aqueous conversion of [Ba(C4H4O6)(OH)(H2O)5]⁻ (distorted dodecahedral, singlet, ligand bound by 2 carboxyl O, protonated at alcohol O ×2) to [Ba(C4H4O6)(OH)(H2O)6]⁻ (tricapped trigonal prismatic, singlet, ligand bound by 2 alcohol OH, protonated at coordinated alcohol O ×2), balanced by liquid water; ligand, in any protonation state: L-tartrate by LC-ωPBE-D3(BJ)/SMD//B3LYP-D4 with no outer waters (remark: not checked against measurements) => change in standard Gibbs free energy at 25 °C 25.0 kJ mol⁻¹
the aqueous conversion of [Pb(C2HO4)(H2O)2]⁺ (distorted seesaw, singlet, ligand bound by 2 carboxyl O, protonated at carboxyl O) to [Pb(C2HO4)(H2O)4]⁺ (square pyramidal, singlet, ligand bound by 1 carboxyl O, protonated at carboxyl O), balanced by liquid water; ligand, in any protonation state: oxalate by ωB97M-V/SMD//B3LYP-D4 with no outer waters (remark: not checked against measurements) => change in standard Gibbs free energy at 25 °C 18.3 kJ mol⁻¹
aqueous conversion of [Y(SO4)2(H2O)7]⁻ (capped square antiprismatic, singlet, ligand bound by 2 sulfuryl O) to [Y(SO4)2(H2O)6]⁻ (dodecahedral, singlet, ligand bound by 2 sulfuryl O), balanced by liquid water; ligand, in any protonation state: sulfate by PBE0-D3(BJ)/SMD//B3LYP-D4 with no outer waters (remark: not checked against measurements) => change in standard Gibbs free energy at 25 °C -4.4 kJ mol⁻¹
aqueous conversion of [Co(CH2N5)(OH)(H2O)4]⁺ (octahedral, singlet, ligand bound by 1 ring N) to [Co(CH2N5)(OH)(H2O)3]⁺ (trigonal bipyramidal, quintet, ligand bound by 1 ring N), balanced by liquid water; ligand, in any protonation state: 5-aminotetrazolate by PBE0-D3(BJ)/SMD//B3LYP-D4 with no outer waters (remark: not checked against measurements; a structure keeps a stray imaginary mode) => change in standard Gibbs free energy at 25 °C -28.8 kJ mol⁻¹